crystal & space group & system & observed & functional & remark & result \\
\hline
ZnCdN4F4 & #12 & - & - & rVV10 & doubtful: the cell isn't fully relaxed & m_h* (harmonic average over directions) 4.038 m_0; G_H 6.21 GPa; isotropic Young's modulus in the Voigt–Reuss–Hill (VRH) scheme 17.16 GPa; ω_max(Γ) of the simulation cell 2313 cm-1; mixing energy relative to ZnN2F2 and CdN2F2 in the C2/m structure 6.675 meV per atom; Poisson's ratio (Voigt–Reuss–Hill average) 0.382 \\
TaNbMo4 & #164 & - & - & PET-OMat-S (machine-learned potential) & - & average volume per atom 17 Å³/atom \\
TiNiCo4 & #216 & - & - & optB88-vdW & - & average volume per atom 12 Å³/atom \\
NaTlIn2Cl4 & P2/m & - & - & vdW-DF2 & - & average volume per atom 33 Å³/atom \\
KBaSb & #194 & - & - & r2SCAN meta-GGA & - & heat of formation -0.9 eV per atom \\
Ir2Hg5 & #12 & - & - & DFT (PBEsol) & - & Debye temperature derived from elastic moduli 151.9 K \\
Ga5AlN4As2 & P3m1 & - & - & PET-MAD-S 1.6 (machine-learned potential) & - & G_H 58.21 GPa; isotropic Young's modulus in the Voigt–Reuss–Hill (VRH) scheme 151.5 GPa; elastic stiffness c11 188.7 GPa; elastic stiffness c12 85.97 GPa; elastic stiffness c13 87.27 GPa; elastic stiffness c33 255.4 GPa \\
BeO & F-43m & +3% biaxial strain in the (001) plane, other dimensions held & unstrained BeO (P63mc): band gap = 10.6 eV & HSE06 hybrid DFT & - & computed minimum direct band gap 8.743 eV \\